scalar-relativistic ωB97M-V gives an isolated pair of neutral Cl and Zn atoms (lowest electronic state found, relative to the separate atoms) (remark: not checked against measurements) an interatomic potential energy U(r) at r = 0.2 Å of 9614.5 eV, an interatomic potential energy U(r) at r = 0.25 Å of 5980.7 eV, an interatomic potential energy U(r) at r = 0.3 Å of 3857.3 eV, an interatomic potential energy U(r) at r = 0.35 Å of 2592.8 eV, an interatomic potential energy U(r) at r = 0.4 Å of 1819.3 eV and an interatomic potential energy U(r) at r = 0.45 Å of 1326.9 eV. scalar-relativistic CCSD(T) gives an isolated neutral Sn–Xe atom pair (lowest-energy state found, with respect to the isolated atoms) (remark: not checked against measurements) an interatomic potential energy U(r) at r = 0.8 Å of 782.0 eV, an interatomic potential energy U(r) at r = 0.9 Å of 499.5 eV, an interatomic potential energy U(r) at r = 1 Å of 320.0 eV, an interatomic potential energy U(r) at r = 1.1 Å of 209.0 eV, an interatomic potential energy U(r) at r = 1.2 Å of 140.1 eV and an interatomic potential energy U(r) at r = 1.3 Å of 96.26 eV. scalar-relativistic LDA gives an isolated neutral La–Pt atom pair (lowest-energy state found, with respect to the isolated atoms) (remark: not checked against measurements; lacks spin-orbit coupling, which matters here) an interatomic potential energy U(r) at r = 2 Å of -6.328 eV and an interatomic potential energy U(r) at r = 2.2 Å of -7.759 eV. scalar-relativistic r2SCAN gives an isolated neutral Be–C atom pair (lowest-energy state found, with respect to the isolated atoms) (remark: not checked against measurements) an interatomic potential energy U(r) at r = 0.6 Å of 47.92 eV, an interatomic potential energy U(r) at r = 0.7 Å of 31.29 eV, an interatomic potential energy U(r) at r = 0.8 Å of 20.42 eV, an interatomic potential energy U(r) at r = 0.9 Å of 12.83 eV, an interatomic potential energy U(r) at r = 1 Å of 7.702 eV and an interatomic potential energy U(r) at r = 1.1 Å of 3.533 eV.